Calculated properties

[LC-ωPBE-D3(BJ)/SMD//B3LYP-D4 with no outer waters] aqueous half-reaction [RuO4]⁻ + H2O + H⁺ + e⁻ ⇌ [RuO3(OH)(H2O)]⁻ (remark: the same calculation in ωB97M-V/SMD missed its lab check; the method's mean absolute error on like measurements is 0.44 V): standard reduction potential vs. SHE = 1.26 V
[LDA] wurtzite AlN with Mg and Hf substituting for 12.5% and 12.5% of all cations, respectively, and successively filling neighboring (0001) planes, Al36Mg6Hf6N48 supercell, zero stress (remark: not checked against measurements): a-axis lattice constant = 3.157 angstrom, c-axis lattice parameter = 5.089 angstrom
[r2SCAN] amorphous multicomponent oxide with In, Ga and Zn cations in a mole ratio of 2:2:1, Ga atom (bonded to 4 O; 2.39 Å from the defect) at interstitial H (charge -1; as a hydroxyl; nearest metals Zn at 2.3 Å, Ga at 2.4 Å, Ga at 2.4 Å, In at 2.8 Å and In at 2.9 Å) (remark: such values missed their lab check; a learned potential made the glass; it may ionize in a larger cell; metals trap two of the electrons, and in HSE06 such forms are almost never as stable as charge +1): C_Q (e²qQ/h) of ⁷¹Ga = -16.6 MHz, electric field gradient asymmetry parameter = 0.54
[r2SCAN] one added water molecule (whole or as two hydroxyls) in amorphous In-Ga-Zn oxide (In:Ga:Zn = 10:1:1), at a site beside a void where it rests at charge 0 as two hydroxyls, with O bonded to In at 2.18 Å, In at 2.29 Å, In at 2.45 Å, and O bonded to Zn at 2.07 Å, In at 2.29 Å, In at 2.44 Å, Fermi level at the conduction band minimum, against water vapour (remark: a learned potential made the glass; not checked against measurements, and a related check on crystals missed; without dispersion; one site in one model; includes a lasting rearrangement of the glass): charged-state formation energy (q = 0) = -1.52 eV